| crystal | space group | case | method | remark | result |
|---|---|---|---|---|---|
| Au₂AgTe₄ | No. 15 | - | r2SCAN | - | electronic density of states near the Fermi level (within about 0.4 eV) 0.388 states/eV per atom |
| B2 CoAl | - | hafnium replacing aluminum, 3.7% Hf-doped | PBEsol | - | electronic density of states near the Fermi level (within about 0.4 eV) 0.527 states/eV per atom |
| Ta₂RhAl₃ | No. 194 | hafnium replacing tantalum, 1/12 substitution | HSE06 | - | electronic density of states near the Fermi level (within about 0.4 eV) 0.460 states/eV per atom |
| RuPdAs | F-43m | Ge substituting for As, 1 in 16 | PBEsol | - | electronic density of states near the Fermi level (within about 0.4 eV) 0.516 states/eV per atom |
| Ti₂C | No. 227 | - | LDA | - | electronic density of states near the Fermi level (within about 0.4 eV) 0.536 states/eV per atom |
| TiPtTe4 | P-3m1 | - | HSE06+D3(BJ) | - | electronic density of states near the Fermi level (within about 0.4 eV) 0.313 states/eV per atom |
| Ag2AlTe3 | Cc | - | v2-sregTM | - | electronic density of states near the Fermi level (within about 0.4 eV) 0.505 states/eV per atom |
| full-Heusler Co₂MnGa | - | aluminum replacing manganese, 1/8 substitution | r2SCAN | - | electronic density of states near the Fermi level (within about 0.4 eV) 0.784 states/eV per atom; degree of spin polarisation around E_F 5.85 %; cell spin magnetic moment 32.2 μB; maximum local spin moment 3.102 μB |
| Sr₂CaLaIr | No. 123 | neutral vacancy on the strontium sublattice, 30-atom supercell | MS-PBEl | - | electronic density of states near the Fermi level (within about 0.4 eV) 0.876 states/eV per atom |
| ScCoH3 | Cmcm | neutral Sc vacancy, 40-atom cell | HSE06 | - | electronic density of states near the Fermi level (within about 0.4 eV) 0.108 states/eV per atom |
| HfZrN₂ | No. 187 | neutral vacancy on the zirconium sublattice, 48-atom supercell | PBEsol | - | electronic density of states near the Fermi level (within about 0.4 eV) 0.257 states/eV per atom |
| YIn₇P₈ | No. 123 | far configuration | MS0 | - | electronic density of states near the Fermi level (within about 0.4 eV) 0.425 states/eV per atom |
| La₂AsSe | No. 141 | - | r2SCAN | - | electronic density of states near the Fermi level (within about 0.4 eV) 0.416 states/eV per atom |
| MgRhGa | P31m | neutral Ga vacancy, 27-atom cell | OFR2 | - | electronic density of states near the Fermi level (within about 0.4 eV) 0.411 states/eV per atom |
| Nb₂V₃Al | No. 166 | neutral antisite niobium on the aluminum sublattice, 24-atom supercell | PBEsol | - | electronic density of states near the Fermi level (within about 0.4 eV) 1.028 states/eV per atom |
| Mg₃FeAl₉Si₅ | No. 157 | bismuth replacing silicon (site 2 of 2), 1/15 substitution | HSE06 | - | electronic density of states near the Fermi level (within about 0.4 eV) 0.190 states/eV per atom |
| Mo₂V₂S₅Se₃ | No. 6 | - | vdW-DF2 | - | electronic density of states near the Fermi level (within about 0.4 eV) 0.559 states/eV per atom |
| Ca3Pd2Ga3Ge | P31m | neutral Ge-on-Ga antisite, 27-atom cell | PBEsol | - | electronic density of states near the Fermi level (within about 0.4 eV) 0.393 states/eV per atom |
| La2PdNi3As4 | P-4m2 | neutral As-on-Ni antisite (4-fold site), 30-atom cell | r2SCAN | - | electronic density of states near the Fermi level (within about 0.4 eV) 0.403 states/eV per atom |
| ZrWO₄ | No. 141 | neutral antisite zirconium on the tungsten sublattice, 24-atom supercell | r2SCAN-L | - | electronic density of states near the Fermi level (within about 0.4 eV) 0.526 states/eV per atom |
| VMnFeAl | No. 216 | tin replacing aluminum, 1/8 substitution | PBEsol | - | electronic density of states near the Fermi level (within about 0.4 eV) 0.787 states/eV per atom; degree of spin polarisation around E_F -51.54 %; cell spin magnetic moment 6.57 μB; maximum local spin moment 0.738 μB |
| SnPt15Al8 | Cm | - | r2SCAN | - | electronic density of states near the Fermi level (within about 0.4 eV) 0.283 states/eV per atom |
| Hf₂Ge | No. 189 | neutral vacancy on the germanium sublattice (site 2 of 2), 27-atom supercell | HSE12s | - | electronic density of states near the Fermi level (within about 0.4 eV) 0.450 states/eV per atom |
| BaSb | No. 2 | - | PBEsol | - | electronic density of states near the Fermi level (within about 0.4 eV) 0.347 states/eV per atom |
| HfZr₂TiN₄ | No. 156 | neutral vacancy on the nitrogen sublattice (next to 2 N, 3 Ti and 3 Zr), 32-atom supercell | r2SCAN+rVV10 | - | electronic density of states near the Fermi level (within about 0.4 eV) 0.333 states/eV per atom |
| AgNi₂VS₄ | No. 111 | cadmium replacing vanadium, 1/4 substitution | r2SCAN | - | electronic density of states near the Fermi level (within about 0.4 eV) 0.472 states/eV per atom; degree of spin polarisation around E_F -61.58 %; cell spin magnetic moment 11 μB; maximum local spin moment 1.122 μB |
| Ba₃Fe₂InO₉ | No. 164 | neutral vacancy on the barium sublattice (site 1 of 2), 30-atom supercell | AM05 | - | electronic density of states near the Fermi level (within about 0.4 eV) 0.309 states/eV per atom; degree of spin polarisation around E_F -20.81 %; cell spin magnetic moment 14.45 μB; maximum local spin moment 2.735 μB |
| CeRu₂Ge₂ | No. 139 | neutral antisite germanium on the ruthenium sublattice, 25-atom supercell | AM05 | - | electronic density of states near the Fermi level (within about 0.4 eV) 1.876 states/eV per atom; degree of spin polarisation around E_F 11.59 %; cell spin magnetic moment 0.802 μB; maximum local spin moment 0.154 μB |
| 6R-TaS₂ | - | cadmium replacing tantalum (site 2 of 2), 1/8 substitution | TM | - | electronic density of states near the Fermi level (within about 0.4 eV) 0.451 states/eV per atom |
| rutile RuO₂ | - | - | PBEsol | - | electronic density of states near the Fermi level (within about 0.4 eV) 0.681 states/eV per atom |
| Zr₄NbC₂N₃ | No. 160 | tin replacing zirconium (site 2 of 4), 6.25% Sn-doped | HSE06 | doubtful: the cells may differ in a second way, such as a distortion that only some of them made, so their differences needn't come from the stated change | electronic density of states near the Fermi level (within about 0.4 eV) 0.187 states/eV per atom |
| Cu₃BiSe₄ | No. 31 | - | LDA | - | electronic density of states near the Fermi level (within about 0.4 eV) 0.626 states/eV per atom |